We ran rVV10 on GeBi₂SeTe₃ in R3m (remark: without LO-TO splitting) and found that its highest phonon wavenumber at q = 0 (without LO–TO splitting) is 166 cm^-1. We ran PBEsol on Hf6Nb2MoIn3 in Cmmm (remark: without LO-TO splitting) and found that its highest phonon wavenumber at q = 0 (without LO–TO splitting) is 195 cm^-1.